Simulation summary

At the HSE06 ΔSCF on r2SCAN+rVV10 geometries level, a surface Al atom (bonded to 3 O, and to Cl of the adsorbate; 0.4 Å above the adsorbate-free surface's top heavy atom; one of 3 alike) beside intact adsorbed AlCl3 on clean α-Al2O3(0001) surface (coverage 0.73 per nm²) (remark: its lab check passed, but had no case like this; its calibration, in a metal, may not carry over) shows an E_B(Al 2p3/2) (adsorbate-free surface E_vac = 0, calibrated to one experimental line) of 79.06 eV.